First-principles data

PBEsol run on rhombohedral ordered In0.5Ga0.5P (space group R-3m, #166) finished: lowest optical phonon frequency at Γ (imaginary shown as negative) = 113.1 cm⁻¹
SevenNet-0 (machine-learned potential) run on LiBGeO4 (space group I-4), +1.2% biaxial strain in the (001) plane finished: lowest optical phonon frequency at Γ (imaginary shown as negative) = 216.6 cm⁻¹
PET-MAD-S 1.6 (machine-learned potential) run on C1 Ge1, 2D form, -0.8% uniaxial strain along the shortest lattice vector finished: lowest optical phonon frequency at Γ (imaginary shown as negative) = 265.6 cm⁻¹
PBEsol run on RuNiSi (space group F-43m) finished: lowest optical phonon frequency at Γ (imaginary shown as negative) = 222.8 cm⁻¹
PBE run on cubic ordered Ga0.25Al0.75N (space group P-43m, #215) finished: lowest optical phonon frequency at Γ (imaginary shown as negative) = 241.0 cm⁻¹, average high-frequency dielectric constant = 4.911
PBEsol run on IrAl2 (space group Fm-3m) finished: lowest optical phonon frequency at Γ (imaginary shown as negative) = 247.1 cm⁻¹
r2SCAN run on orthorhombic LaScO3, +1.5% strain applied along the [100] axis finished: lowest optical phonon frequency at Γ (imaginary shown as negative) = 90.94 cm⁻¹
SevenNet-0 (machine-learned potential) run on orthorhombic Ba1 I1 In1 O2 (space group Cmcm, #63) finished: lowest optical phonon frequency at Γ (imaginary shown as negative) = 48.40 cm⁻¹
WC run on rhombohedral As1 Cd2 Cl1 (space group R3m, #160), +2.4% (0001) biaxial strain finished: lowest optical phonon frequency at Γ (imaginary shown as negative) = 23.11 cm⁻¹
SevenNet-l3i5 (machine-learned potential) run on monoclinic Al3 As2 Bi1 O12 (space group C2, #5) finished: lowest optical phonon frequency at Γ (imaginary shown as negative) = 37.91 cm⁻¹
PBE+D3(BJ) run on hexagonal Mg2 S2 Sb1 (space group P63/mmc, #194) finished: lowest optical phonon frequency at Γ (imaginary shown as negative) = -36.83 cm⁻¹
rigid-ion Morse (force field) run on tetragonal perovskite BaTiO3, pressure: 8 GPa finished: lowest optical phonon frequency at Γ (imaginary shown as negative) = 204.9 cm⁻¹
PET-MAD-S 1.6 (machine-learned potential) run on trigonal Al1 Ba1 H1 Si1 (space group P3m1, #156), (0001) biaxial strain, ε∥ = -2.4%, ε⊥ = 0 finished: lowest optical phonon frequency at Γ (imaginary shown as negative) = 147.5 cm⁻¹
EAM (force field) run on Ti3Ni5 (space group Im-3m) finished: lowest optical phonon frequency at Γ (imaginary shown as negative) = -43.64 cm⁻¹
SevenNet-0 (machine-learned potential) run on monoclinic Cu1 O6 Si2 Sn1 (space group C2/c, #15) finished: lowest optical phonon frequency at Γ (imaginary shown as negative) = 41.29 cm⁻¹
LDA run on Hg1 I2, 2D form finished: lowest optical phonon frequency at Γ (imaginary shown as negative) = 20.65 cm⁻¹
PBEsol run on HgZnS2 (space group P3m1) finished: lowest optical phonon frequency at Γ (imaginary shown as negative) = 21.11 cm⁻¹
PET-MAD-S 1.6 (machine-learned potential) run on trigonal As1 B3 N1 Sb1 (space group P3m1, #156) finished: lowest optical phonon frequency at Γ (imaginary shown as negative) = -139.5 cm⁻¹
PET-OMAD-S (machine-learned potential) run on YScAlN3 (space group I4mm) finished: lowest optical phonon frequency at Γ (imaginary shown as negative) = -202.0 cm⁻¹
PBEsol run on Al2PSb (space group P-4m2) finished: lowest optical phonon frequency at Γ (imaginary shown as negative) = 90.38 cm⁻¹
MACE-MPA-0 (machine-learned potential) run on Ga4 S1 Se2 Te1, 2D form finished: lowest optical phonon frequency at Γ (imaginary shown as negative) = 55.05 cm⁻¹
PBE+D3(BJ) run on tetragonal S2 Si1 (space group P42/nmc, #137), at the lattice parameters of GeS2 finished: lowest optical phonon frequency at Γ (imaginary shown as negative) = 44.29 cm⁻¹, average high-frequency dielectric constant = 5.272, directionally averaged long-wavelength refractive index = 2.296
PBE run on Na2TaNbO6 (space group R-3) finished: lowest optical phonon frequency at Γ (imaginary shown as negative) = -128.7 cm⁻¹
PBEsol run on cubic Li3 Pt1 (space group Fm-3m, #225) finished: lowest optical phonon frequency at Γ (imaginary shown as negative) = 205.6 cm⁻¹
EAM (force field) run on Fe3Pt3PdNi5 (space group Pm) finished: lowest optical phonon frequency at Γ (imaginary shown as negative) = 58.47 cm⁻¹
PBEsol run on zinc blende GaP (space group F-43m, #216), +2% (110) biaxial strain finished: lowest optical phonon frequency at Γ (imaginary shown as negative) = 336.7 cm⁻¹
PBEsol run on Fe1 H2 O2, 2D form, biaxially strained in plane by -0.5% finished: lowest optical phonon frequency at Γ (imaginary shown as negative) = 233.5 cm⁻¹
MACE-MPA-0 (machine-learned potential) run on orthorhombic Ge1 O6 Zr2 (space group C222, #21) finished: lowest optical phonon frequency at Γ (imaginary shown as negative) = -37.65 cm⁻¹
PET-OMat-S (machine-learned potential) run on LiNa2CuTe2 (space group P-6m2) finished: lowest optical phonon frequency at Γ (imaginary shown as negative) = 47.01 cm⁻¹
PET-OMat-S (machine-learned potential) run on CuPt-ordered In0.5Ga0.5As (space group R3m, #160), (0001) biaxial strain, ε∥ = +2.4%, ε⊥ = 0 finished: lowest optical phonon frequency at Γ (imaginary shown as negative) = 46.72 cm⁻¹
PBEsol run on orthorhombic Al1 As3 Ga2 (space group Imm2, #44) finished: lowest optical phonon frequency at Γ (imaginary shown as negative) = 74.24 cm⁻¹
PBEsol run on Cu3Au-type PdCu3 finished: lowest optical phonon frequency at Γ (imaginary shown as negative) = 154.3 cm⁻¹